| Crystal | Space group | Case | Theory | Remark | Result | expt. |
|---|---|---|---|---|---|---|
| Ba2CaB2N4 | C2/m | (001) surface | r2SCAN+rVV10 | may be polar | surface energy 1.15 J/m2 | - |
| Mg5Ag9 | Cm | (31-2) surface | DFT-LDA | - | surface energy 1.08 J/m2 | - |
| cubic Li2NiAl | F-43m, No. 216 | - | r²SCAN | - | energy of formation -0.19 eV/atom | - |
| cubic Ba2ScTeO6 | Fm-3m, No. 225 | - | r²SCAN | - | bulk modulus 143 GPa | - |
| defect chalcopyrite cadmium selenogallate | I-4, No. 82 | start: r²SCAN | GW (G0W0 from r2SCAN) | - | theoretical band gap 2.80 eV | band gap 2.43 eV (single crystal, photoelectric measurements) |
| V2Mo4N7 | P63/mcm | (0001) surface | r²SCAN | - | work function 3.49 eV | - |
| rhombohedral LiBa3SbO6 | R-3c, No. 167 | - | HSE | - | theoretical least direct gap 5.11 eV; theoretical band gap with spin-orbit coupling 4.88 eV | - |
| CdGa2SiP4 | I-42m | - | r²SCAN | - | shear modulus 50 GPa; Young's modulus 126 GPa | - |